Relaxed structures from a DFT study of the reaction O-H* + O-As(NMe2)2* → (O)2As(NMe2)* + HNMe2 (later ligand exchange; following O-H* + As(NMe2)3 → O-As(NMe2)2* + HNMe2; the grafted As is bonded to one O of the surface) on amorphous SiO2 with 4.1 OH per nm²

They can include metastable forms, forms that only their symmetry keeps from distorting, and reference structures, such as a clean host or a free molecule. Many lattices were held, and may come from another functional. Learned potentials proposed many of the starting structures, and made any amorphous part.

A slab (1 As, 4 C, 23 H, 2 N, 60 O and 29 Si atoms), relaxed in r2SCAN+rVV10 with the first 34 atoms held:
119
Lattice="12.0481 0 0 -0.1842 12.0409 0 0 0 27.5" pbc="T T F"
H 6.495 8.504 6
H 1.397 2.37 6.221
H 5.891 4.253 6.189
H 11.44 11.547 6.236
O 0.269 11.59 6.618
O 0.771 2.226 6.933
O 8.161 3.645 7.092
H 10.634 4.226 7.212
Si 6.606 3.958 7.436
Si 6.571 8.685 7.449
Si 0.771 0.764 7.654
O 7.192 10.182 7.744
H 2.94 4.14 7.884
Si 9.444 3.98 8.027
O 5.941 2.668 8.148
O 7.549 7.546 8.092
O 5.076 8.57 8.086
O 2.237 0.405 8.21
O 6.488 5.182 8.481
O 9.145 0.083 8.704
O 11.695 0.874 8.784
O 9.067 5.368 8.81
O 3.884 10.753 8.875
O 9.703 2.679 8.951
Si 7.654 6.183 8.968
Si 7.948 10.878 9
Si 3.326 0.06 9.346
Si 10.2 1.178 9.301
Si 4.285 9.267 9.312
O 8.806 9.659 9.647
O 2.968 8.441 9.835
O 6.863 11.426 10.101
O 5.329 9.28 10.562
O 2.308 11.819 10.685
Si 3.021 4.299 9.33
O 3.034 5.896 9.453
O 4.472 1.161 9.663
Si 5.362 2.513 9.661
O 4.387 3.745 9.994
O 1.813 3.607 10.163
O 7.334 6.395 10.549
Si 2.855 7.019 10.57
O 6.547 2.614 10.773
O 10.356 1.095 10.902
Si 9.184 9.468 11.22
O 1.409 6.783 11.261
O 11.735 3.28 11.545
O 10.662 10.012 11.51
O 4.132 7.031 11.585
Si 1.302 3.327 11.678
O 8.998 7.952 11.714
Si 7.106 11.498 11.703
O 9.053 3.187 11.756
Si 10.461 2.367 11.91
Si 4.966 8.399 11.912
O 7.985 0.863 12.027
Si 7.623 2.435 11.967
Si 7.662 7.062 11.982
Si 2.005 0.292 12.136
O 8.154 10.349 12.111
O 1.955 1.927 12.224
O 0.321 11.813 12.372
O 6.411 7.987 12.486
O 1.677 4.589 12.657
Si 1.161 6.142 12.739
O 5.855 11.373 12.724
Si 11.413 10.6 12.812
O 3.992 9.268 12.861
O 7.94 6.056 13.221
O 11.69 6.211 13.3
O 2.751 11.627 13.269
O 10.722 1.838 13.406
O 0.237 9.359 13.364
O 7.103 2.782 13.457
O 1.961 7.198 13.699
O 10.355 11.254 13.883
Si 3.37 10.284 13.956
Si 1.164 8.469 14.362
Si 5.936 11.332 14.375
Si 10.275 0.725 14.486
H 8.004 10.461 14.458
O 9.702 7.327 14.674
O 8.721 0.999 14.811
Si 7.359 1.904 14.818
Si 8.261 6.57 14.754
Si 11.164 6.633 14.808
O 2.286 9.507 14.887
O 7.133 10.334 14.857
O 4.565 10.718 14.94
O 6.203 0.786 14.957
H 7.026 8.46 15.063
O 7.103 7.528 15.329
O 0.137 7.783 15.41
O 11.097 5.336 15.738
O 8.387 5.322 15.801
O 11.068 0.908 15.883
H 12.026 0.86 15.887
H 7.534 3.842 15.868
O 7.267 2.914 16.059
As 9.743 4.883 16.983
H 9.93 8.307 17.184
H 8.322 7.576 17.384
H 6.366 5.698 17.656
C 9.311 7.669 17.833
H 7.359 3.557 17.985
H 11.931 7.039 17.998
N 9.903 6.364 18.07
N 7.766 4.36 18.457
C 6.763 5.404 18.629
C 11.247 6.448 18.625
H 11.679 5.448 18.741
H 9.196 8.186 18.795
H 7.238 6.276 19.085
H 5.933 5.088 19.276
H 9.081 3.134 19.526
H 11.203 6.906 19.621
C 8.378 3.95 19.711
H 8.931 4.798 20.125
H 7.64 3.616 20.455

A slab (1 As, 2 C, 16 H, 1 N, 60 O and 29 Si atoms), relaxed in r2SCAN+rVV10 with the first 34 atoms held:
109
Lattice="12.0481 0 0 -0.1842 12.0409 0 0 0 27.5" pbc="T T F"
H 6.495 8.504 6
H 1.397 2.37 6.221
H 5.891 4.253 6.189
H 11.44 11.547 6.236
O 0.269 11.59 6.618
O 0.771 2.226 6.933
O 8.161 3.645 7.092
H 10.634 4.226 7.212
Si 6.606 3.958 7.436
Si 6.571 8.685 7.449
Si 0.771 0.764 7.654
O 7.192 10.182 7.744
H 2.94 4.14 7.884
Si 9.444 3.98 8.027
O 5.941 2.668 8.148
O 7.549 7.546 8.092
O 5.076 8.57 8.086
O 2.237 0.405 8.21
O 6.488 5.182 8.481
O 9.145 0.083 8.704
O 11.695 0.874 8.784
O 9.067 5.368 8.81
O 3.884 10.753 8.875
O 9.703 2.679 8.951
Si 7.654 6.183 8.968
Si 7.948 10.878 9
Si 3.326 0.06 9.346
Si 10.2 1.178 9.301
Si 4.285 9.267 9.312
O 8.806 9.659 9.647
O 2.968 8.441 9.835
O 6.863 11.426 10.101
O 5.329 9.28 10.562
O 2.308 11.819 10.685
Si 3.013 4.297 9.331
O 3.01 5.893 9.46
O 4.473 1.163 9.659
Si 5.364 2.515 9.668
O 4.383 3.748 9.991
O 1.804 3.598 10.158
O 7.315 6.426 10.531
Si 2.852 7.021 10.576
O 6.533 2.618 10.804
O 10.348 1.094 10.904
Si 9.204 9.474 11.212
O 1.411 6.791 11.287
O 10.688 10.007 11.488
O 11.729 3.275 11.557
O 4.14 7.027 11.577
Si 1.299 3.317 11.675
O 9.007 7.96 11.707
Si 7.109 11.486 11.704
O 9.041 3.178 11.778
Si 10.452 2.36 11.92
Si 4.964 8.401 11.913
Si 7.608 2.431 12.006
Si 7.66 7.085 11.958
Si 2.017 0.29 12.142
O 7.963 0.857 12.051
O 8.183 10.357 12.106
O 1.961 1.924 12.218
O 0.336 11.803 12.376
O 6.412 7.995 12.498
O 1.69 4.579 12.652
O 5.867 11.307 12.725
Si 1.18 6.129 12.758
O 3.968 9.257 12.848
Si 11.43 10.587 12.802
O 7.954 6.032 13.141
O 0.247 9.331 13.337
O 2.779 11.632 13.264
O 10.717 1.829 13.414
O 11.712 6.162 13.352
O 7.113 2.762 13.513
O 1.966 7.185 13.726
O 10.356 11.226 13.864
Si 3.377 10.284 13.954
Si 1.177 8.478 14.361
H 8.006 10.321 14.42
Si 5.968 11.252 14.376
Si 10.305 0.687 14.484
Si 8.298 6.396 14.698
O 9.702 7.234 14.702
Si 11.196 6.649 14.835
O 6.247 0.706 14.946
O 8.765 1.006 14.856
Si 7.369 1.858 14.863
O 2.286 9.518 14.883
O 7.147 10.233 14.852
O 4.583 10.668 14.941
H 7.019 8.185 15.209
O 7.142 7.247 15.425
O 0.139 7.811 15.417
O 8.538 5.008 15.501
O 11.257 0.738 15.79
O 11.229 5.401 15.867
H 7.395 3.742 15.959
O 7.227 2.802 16.157
H 11.18 1.505 16.363
As 9.952 4.358 16.525
H 10.589 7.062 17.663
H 8.809 7.13 17.803
N 9.694 5.212 18.098
C 9.725 6.664 18.195
H 8.611 3.519 18.736
H 7.649 5.007 18.67
C 8.642 4.6 18.906
H 9.827 6.941 19.249
H 8.846 4.774 19.967

A slab (1 As, 2 C, 16 H, 1 N, 60 O and 29 Si atoms), relaxed in r2SCAN+rVV10 with the first 34 atoms held:
109
Lattice="12.0481 0 0 -0.1842 12.0409 0 0 0 27.5" pbc="T T F"
H 6.495 8.504 6
H 1.397 2.37 6.221
H 5.891 4.253 6.189
H 11.44 11.547 6.236
O 0.269 11.59 6.618
O 0.771 2.226 6.933
O 8.161 3.645 7.092
H 10.634 4.226 7.212
Si 6.606 3.958 7.436
Si 6.571 8.685 7.449
Si 0.771 0.764 7.654
O 7.192 10.182 7.744
H 2.94 4.14 7.884
Si 9.444 3.98 8.027
O 5.941 2.668 8.148
O 7.549 7.546 8.092
O 5.076 8.57 8.086
O 2.237 0.405 8.21
O 6.488 5.182 8.481
O 9.145 0.083 8.704
O 11.695 0.874 8.784
O 9.067 5.368 8.81
O 3.884 10.753 8.875
O 9.703 2.679 8.951
Si 7.654 6.183 8.968
Si 7.948 10.878 9
Si 3.326 0.06 9.346
Si 10.2 1.178 9.301
Si 4.285 9.267 9.312
O 8.806 9.659 9.647
O 2.968 8.441 9.835
O 6.863 11.426 10.101
O 5.329 9.28 10.562
O 2.308 11.819 10.685
Si 3.015 4.296 9.331
O 3.013 5.893 9.459
O 4.473 1.163 9.66
Si 5.366 2.515 9.669
O 4.385 3.748 9.991
O 1.806 3.598 10.158
O 7.314 6.427 10.531
Si 2.854 7.02 10.574
O 6.533 2.615 10.807
O 10.35 1.094 10.904
Si 9.201 9.471 11.211
O 1.413 6.791 11.284
O 10.686 10.003 11.483
O 11.73 3.277 11.554
O 4.141 7.027 11.577
Si 1.299 3.318 11.675
O 9.007 7.957 11.708
Si 7.11 11.485 11.704
O 9.043 3.177 11.78
Si 10.455 2.361 11.919
Si 4.965 8.399 11.912
O 7.97 0.854 12.045
Si 7.611 2.427 12.007
Si 7.66 7.082 11.96
Si 2.014 0.29 12.141
O 8.181 10.354 12.107
O 1.959 1.923 12.219
O 0.332 11.803 12.373
O 6.412 7.995 12.498
O 1.687 4.579 12.652
O 5.868 11.311 12.725
Si 1.177 6.129 12.753
O 3.969 9.256 12.849
Si 11.431 10.581 12.794
O 7.953 6.027 13.14
O 11.708 6.175 13.338
O 0.252 9.329 13.331
O 2.771 11.629 13.265
O 10.725 1.83 13.413
O 7.123 2.749 13.517
O 1.967 7.179 13.726
O 10.356 11.211 13.864
Si 3.374 10.282 13.953
Si 1.176 8.47 14.356
H 7.986 10.295 14.378
Si 5.965 11.251 14.377
Si 10.316 0.687 14.473
Si 8.296 6.383 14.702
O 9.696 7.23 14.704
O 8.77 0.97 14.846
Si 11.191 6.643 14.829
O 7.143 10.226 14.845
Si 7.383 1.843 14.866
O 2.282 9.515 14.883
O 4.578 10.67 14.941
O 6.251 0.7 14.958
H 7.015 8.172 15.206
O 7.136 7.235 15.424
O 0.132 7.811 15.412
O 8.534 5 15.504
O 11.291 0.878 15.751
O 11.235 5.39 15.847
H 7.428 3.731 15.96
O 7.256 2.789 16.158
H 11.402 0.145 16.36
As 9.995 4.243 16.414
H 10.569 6.871 17.74
H 8.789 6.851 17.91
N 9.764 4.96 18.06
C 9.732 6.401 18.257
H 8.814 3.17 18.633
H 7.761 4.594 18.699
C 8.787 4.238 18.869
H 9.838 6.61 19.327
H 9.026 4.361 19.93

A slab (1 As, 2 C, 16 H, 1 N, 60 O and 29 Si atoms), relaxed in r2SCAN+rVV10 with the first 34 atoms held:
109
Lattice="12.0481 0 0 -0.1842 12.0409 0 0 0 27.5" pbc="T T F"
H 6.495 8.504 6
H 1.397 2.37 6.221
H 5.891 4.253 6.189
H 11.44 11.547 6.236
O 0.269 11.59 6.618
O 0.771 2.226 6.933
O 8.161 3.645 7.092
H 10.634 4.226 7.212
Si 6.606 3.958 7.436
Si 6.571 8.685 7.449
Si 0.771 0.764 7.654
O 7.192 10.182 7.744
H 2.94 4.14 7.884
Si 9.444 3.98 8.027
O 5.941 2.668 8.148
O 7.549 7.546 8.092
O 5.076 8.57 8.086
O 2.237 0.405 8.21
O 6.488 5.182 8.481
O 9.145 0.083 8.704
O 11.695 0.874 8.784
O 9.067 5.368 8.81
O 3.884 10.753 8.875
O 9.703 2.679 8.951
Si 7.654 6.183 8.968
Si 7.948 10.878 9
Si 3.326 0.06 9.346
Si 10.2 1.178 9.301
Si 4.285 9.267 9.312
O 8.806 9.659 9.647
O 2.968 8.441 9.835
O 6.863 11.426 10.101
O 5.329 9.28 10.562
O 2.308 11.819 10.685
Si 3.013 4.297 9.33
O 3.016 5.893 9.455
O 4.473 1.162 9.66
Si 5.363 2.515 9.668
O 4.382 3.747 9.991
O 1.803 3.602 10.159
O 7.316 6.422 10.534
Si 2.855 7.019 10.571
O 6.528 2.619 10.808
O 10.341 1.091 10.904
Si 9.203 9.474 11.213
O 1.413 6.789 11.277
O 10.688 10.003 11.491
O 11.726 3.271 11.553
O 4.141 7.025 11.575
Si 1.295 3.318 11.675
O 9.004 7.959 11.709
Si 7.108 11.484 11.704
O 9.038 3.179 11.775
Si 10.448 2.359 11.917
Si 4.962 8.4 11.911
Si 7.605 2.434 12.009
Si 7.658 7.084 11.96
Si 2.014 0.289 12.142
O 7.953 0.858 12.059
O 8.185 10.36 12.105
O 1.957 1.924 12.218
O 0.332 11.803 12.375
O 6.41 7.994 12.498
O 1.679 4.58 12.652
Si 1.172 6.133 12.748
O 5.863 11.295 12.718
O 3.963 9.254 12.846
Si 11.429 10.585 12.804
O 7.951 6.033 13.149
O 11.701 6.187 13.325
O 0.243 9.331 13.345
O 2.773 11.629 13.265
O 10.707 1.83 13.413
O 7.121 2.772 13.519
O 1.964 7.183 13.719
O 10.353 11.224 13.864
Si 3.371 10.279 13.953
Si 1.173 8.469 14.363
H 8.009 10.336 14.439
Si 5.961 11.248 14.369
Si 10.302 0.685 14.482
Si 8.293 6.426 14.699
O 9.699 7.249 14.698
Si 11.191 6.643 14.824
O 6.24 0.705 14.929
O 8.761 0.998 14.86
Si 7.367 1.852 14.861
O 2.284 9.51 14.884
O 7.141 10.233 14.852
O 4.579 10.664 14.938
H 7.019 8.224 15.192
O 7.136 7.286 15.412
O 0.14 7.796 15.418
O 8.499 5.053 15.549
O 11.259 0.743 15.784
O 11.196 5.369 15.811
H 7.294 3.73 16.012
O 7.223 2.775 16.169
H 11.198 1.532 16.329
As 9.884 4.286 16.428
H 8.64 6.804 17.477
N 9.542 4.996 18.056
C 9.341 6.427 18.223
H 10.28 6.995 18.159
H 10.46 3.315 18.928
C 10.3 4.378 19.136
H 8.899 6.605 19.208
H 11.281 4.852 19.29
H 9.732 4.45 20.068

A slab (1 As, 2 C, 16 H, 1 N, 60 O and 29 Si atoms), relaxed in r2SCAN+rVV10 with the first 34 atoms held:
109
Lattice="12.0481 0 0 -0.1842 12.0409 0 0 0 27.5" pbc="T T F"
H 6.495 8.504 6
H 1.397 2.37 6.221
H 5.891 4.253 6.189
H 11.44 11.547 6.236
O 0.269 11.59 6.618
O 0.771 2.226 6.933
O 8.161 3.645 7.092
H 10.634 4.226 7.212
Si 6.606 3.958 7.436
Si 6.571 8.685 7.449
Si 0.771 0.764 7.654
O 7.192 10.182 7.744
H 2.94 4.14 7.884
Si 9.444 3.98 8.027
O 5.941 2.668 8.148
O 7.549 7.546 8.092
O 5.076 8.57 8.086
O 2.237 0.405 8.21
O 6.488 5.182 8.481
O 9.145 0.083 8.704
O 11.695 0.874 8.784
O 9.067 5.368 8.81
O 3.884 10.753 8.875
O 9.703 2.679 8.951
Si 7.654 6.183 8.968
Si 7.948 10.878 9
Si 3.326 0.06 9.346
Si 10.2 1.178 9.301
Si 4.285 9.267 9.312
O 8.806 9.659 9.647
O 2.968 8.441 9.835
O 6.863 11.426 10.101
O 5.329 9.28 10.562
O 2.308 11.819 10.685
Si 3.014 4.297 9.33
O 3.017 5.894 9.456
O 4.473 1.162 9.66
Si 5.364 2.515 9.669
O 4.382 3.746 9.991
O 1.804 3.603 10.159
O 7.315 6.422 10.533
Si 2.855 7.019 10.573
O 6.528 2.619 10.808
O 10.342 1.09 10.904
Si 9.202 9.473 11.213
O 1.413 6.789 11.278
O 10.688 10.002 11.49
O 11.727 3.27 11.553
O 4.141 7.026 11.576
Si 1.296 3.318 11.676
O 9.004 7.959 11.708
Si 7.108 11.484 11.704
O 9.038 3.178 11.773
Si 10.448 2.359 11.917
Si 4.963 8.401 11.912
Si 7.606 2.434 12.009
Si 7.658 7.083 11.959
Si 2.013 0.29 12.141
O 7.954 0.858 12.059
O 8.185 10.36 12.105
O 1.959 1.925 12.219
O 0.33 11.806 12.372
O 6.41 7.994 12.498
O 1.677 4.58 12.654
Si 1.172 6.134 12.749
O 5.863 11.298 12.72
O 3.965 9.254 12.848
Si 11.431 10.586 12.802
O 7.95 6.032 13.148
O 11.7 6.187 13.326
O 0.251 9.335 13.34
O 2.77 11.627 13.265
O 10.706 1.831 13.413
O 7.125 2.772 13.52
O 1.964 7.182 13.721
O 10.356 11.223 13.864
Si 3.372 10.28 13.955
Si 1.175 8.472 14.362
Si 5.962 11.251 14.371
Si 10.304 0.684 14.481
H 8.013 10.345 14.458
Si 8.294 6.424 14.698
O 9.698 7.254 14.692
Si 11.189 6.649 14.822
O 6.241 0.708 14.93
O 8.762 0.994 14.86
Si 7.371 1.853 14.862
O 2.287 9.509 14.887
O 7.139 10.235 14.856
O 4.579 10.668 14.938
H 7.013 8.217 15.187
O 7.138 7.282 15.414
O 0.137 7.803 15.415
O 8.511 5.052 15.546
O 11.26 0.742 15.785
O 11.196 5.38 15.817
H 7.31 3.73 16.014
O 7.232 2.776 16.171
H 11.199 1.531 16.329
As 9.897 4.292 16.438
H 8.847 6.891 17.42
N 9.553 5.014 18.057
C 9.435 6.452 18.228
H 10.416 6.947 18.268
H 10.279 3.264 18.967
C 10.173 4.331 19.182
H 8.906 6.657 19.164
H 11.166 4.737 19.427
H 9.534 4.428 20.066

A slab (1 As, 2 C, 16 H, 1 N, 60 O and 29 Si atoms), relaxed in r2SCAN+rVV10 with the first 34 atoms held:
109
Lattice="12.0481 0 0 -0.1842 12.0409 0 0 0 27.5" pbc="T T F"
H 6.495 8.504 6
H 1.397 2.37 6.221
H 5.891 4.253 6.189
H 11.44 11.547 6.236
O 0.269 11.59 6.618
O 0.771 2.226 6.933
O 8.161 3.645 7.092
H 10.634 4.226 7.212
Si 6.606 3.958 7.436
Si 6.571 8.685 7.449
Si 0.771 0.764 7.654
O 7.192 10.182 7.744
H 2.94 4.14 7.884
Si 9.444 3.98 8.027
O 5.941 2.668 8.148
O 7.549 7.546 8.092
O 5.076 8.57 8.086
O 2.237 0.405 8.21
O 6.488 5.182 8.481
O 9.145 0.083 8.704
O 11.695 0.874 8.784
O 9.067 5.368 8.81
O 3.884 10.753 8.875
O 9.703 2.679 8.951
Si 7.654 6.183 8.968
Si 7.948 10.878 9
Si 3.326 0.06 9.346
Si 10.2 1.178 9.301
Si 4.285 9.267 9.312
O 8.806 9.659 9.647
O 2.968 8.441 9.835
O 6.863 11.426 10.101
O 5.329 9.28 10.562
O 2.308 11.819 10.685
Si 3.013 4.299 9.332
O 3.01 5.895 9.465
O 4.473 1.163 9.662
Si 5.365 2.516 9.669
O 4.383 3.747 9.991
O 1.804 3.604 10.164
O 7.32 6.421 10.535
Si 2.852 7.022 10.58
O 6.535 2.623 10.804
O 10.349 1.086 10.901
Si 9.201 9.471 11.212
O 1.414 6.794 11.297
O 10.687 10.006 11.478
O 11.73 3.267 11.564
O 4.139 7.03 11.582
Si 1.299 3.322 11.681
O 9.008 7.958 11.707
Si 7.111 11.487 11.704
O 9.051 3.173 11.787
Si 10.458 2.346 11.922
Si 4.969 8.401 11.914
O 7.967 0.859 12.042
Si 7.613 2.432 12.004
Si 7.664 7.078 11.966
Si 2.018 0.295 12.138
O 8.187 10.36 12.108
O 1.964 1.928 12.222
O 0.336 11.809 12.37
O 6.416 7.997 12.495
O 1.677 4.581 12.663
O 5.871 11.319 12.728
Si 1.172 6.134 12.768
Si 11.444 10.576 12.783
O 3.974 9.262 12.851
O 7.954 6.033 13.155
O 0.282 9.329 13.3
O 2.774 11.639 13.267
O 10.732 1.79 13.405
O 11.705 6.186 13.358
O 7.123 2.762 13.512
O 1.972 7.18 13.739
O 10.39 11.196 13.879
Si 3.381 10.29 13.952
Si 1.185 8.479 14.354
H 7.994 10.317 14.414
Si 5.966 11.268 14.381
Si 10.303 0.665 14.481
Si 8.29 6.423 14.717
O 9.685 7.281 14.679
O 8.759 0.966 14.829
Si 11.175 6.687 14.841
Si 7.383 1.856 14.859
O 2.284 9.531 14.884
O 7.139 10.246 14.858
O 4.578 10.687 14.942
O 6.242 0.722 14.955
H 7.014 8.22 15.206
O 7.119 7.279 15.411
O 0.127 7.851 15.409
O 8.527 5.073 15.574
O 11.152 0.832 15.852
O 11.182 5.464 15.891
H 11.893 0.246 16.013
H 7.433 3.753 15.992
As 10.053 4.072 16.02
O 7.295 2.799 16.153
H 9.731 1.99 17.781
N 9.944 4.078 17.804
H 10.03 6.158 18.02
C 9.534 2.836 18.443
C 9.659 5.284 18.557
H 8.465 2.836 18.69
H 8.582 5.407 18.735
H 10.112 2.694 19.363
H 10.169 5.237 19.526
